First-principles data

Q: What does BLYP give for HfSeH2 (R3m, No. 160) (under biaxial strain of -2.25% in the (0001) plane, other dimensions fixed)?
A: The strain energy Es is 12.07 meV per atom and the mean in-plane normal stress in the tension-positive convention is -6.885 GPa.

Q: What does r2SCAN give for GeSi2 (P3m1, No. 156) (+2.4% [0001] uniaxial strain, lateral dimensions fixed)?
A: The strain energy Es is 6.918 meV per atom and the applied uniaxial stress (σ > 0 for tension) is 4.434 GPa.